{"formula": "WHfN2", "sg": "P-6m2, hexagonal", "xc": "SevenNet-0 (machine-learned potential)", "elastic constant C44 [GPa]": 52.29, "Poisson's ratio (Hill)": 0.382, "polycrystalline longitudinal elastic wave velocity v_l [km s⁻¹]": 4.946, "isotropic aggregate V_S [km s⁻¹]": 2.161, "θ_D^el [K]": 333.6}